DFT results

crystal  symmetry  case  method  remark  result
Cu2TeSe3(010) slab  Cc, No. 9  11.4-Å-thick slab  HSE06  -  specific surface energy 0.14 J/m²
Rh8MoTa  Cmmm, No. 65  -  PET-OMat-S (machine-learned potential)  -  shear sound speed (polycrystalline) 3.117 km/s; ΘD (elastic) 423.0 K
NiAu2Zn  P4mm  (110) surface, 8.1 Å film  r2SCAN  -  work function Φ 4.86 eV
PdSr3Ba2(100) slab  Immm, No. 71  8.8-Å-thick slab  BEEF-vdW  -  calculated Eg 0.00 eV
AuIrV6  Pm-3, No. 200  neutral Au(V), 32-atom supercell, referenced to the pure elements  PBEsol  -  E_form 0.93 eV
V5Cs2O13  I4mm, No. 107  neutral v(O) (site 1 of 4), cell size N_atoms = 40  PBEsol  doubtful: the moment doesn't fit the electron count, so bands are partly filled on this k-mesh  calculated maximum gap around the Fermi energy 2.002 eV; calculated occupied-unoccupied gap 0.000 eV
Zn3Hg2Se3Te2(010) slab  Cm, No. 8  8.5-Å-thick slab  PBEsol  -  electron affinity 4.15 eV
AlHf2N MAX phase  P63/mmc, No. 194  neutral V(N), cell size N_atoms = 32  PBEsol  -  DOS near EF (about ±0.4 eV) 0.453 states/eV per atom